DFT results

formula & case & functional & remark & result \\
\hline
Si(CH3)(OH)* dissociation into SiCH3* and OH* on Ru(0001) & - & RPBE//rev-vdW-DF2 & not checked against measurements & reaction energy E$_{rxn}$, non-interacting separate adsorbates 0.29 eV \\
H-terminated Si(001)-(2×1) apart from the reaction site, with one C atom in the nearest equivalent top-layer site not bonded to the reaction site & reaction SiHCl3(g) → SiHCl2* + Cl* (dissociative adsorption) at the two atoms of one dimer (bare Si and bare Si), slab model with a 2.36 nm² lateral cell & transition-state theory on r2SCAN+rVV10 & this method missed its lab check on barriers & log10 k (s⁻¹) for barrier crossing from the adsorbed state, 800 °C 10.7; log10 k (s⁻¹) for barrier crossing from the adsorbed state, 1000 °C 10.9 \\